Calculated properties

- Fr2Ni3S4(1 1 0) surface (space group Fmmm), 5.1 Å film: GGA-PBEsol net spin moment 0.22 μB per atom